## Nb4N3 in R-3m
DFT (r2SCAN) results
mean atomic volume: 12.0 Å^3/atom

## Cd2Hg2S3Te in Pc
PBEsol+D3(BJ) results
me*: 0.05 m_e

## Cu2InAlO4 in C2/m
PET-OMAD-S (machine-learned potential) results
mean atomic volume: 11.8 Å^3/atom

## AlNi2Zr2Sb in I-42d
hybrid DFT (HSE06) results
theoretical energy band gap: 0.71 eV